Simulation summary

InGaZnO4 in the amorphous phase, O atom (neighbours Zn at 1.96 Å (which has 5 O), Zn at 2.01 Å (4 O), In at 2.11 Å (5 O), Ga at 2.18 Å (5 O); 3.49 Å from the defect) at an O vacancy holding one H (charge 0; as H on metal; the missing O was bonded to 2 In, 1 Ga and 1 Zn; nearest metals Ga at 2.1 Å, In at 2.2 Å, Zn at 2.3 Å, In at 2.3 Å and Zn at 3.3 Å) | r2SCAN (remark: a learned potential made the glass; the structure isn't a minimum in HSE06; it may ionize in a larger cell; this form is never the stable one in HSE06) | l = 0 component of the spin population in the atom's PAW augmentation sphere 0.009 electrons | p component of the local spin magnetization in the PAW sphere 0.061 electrons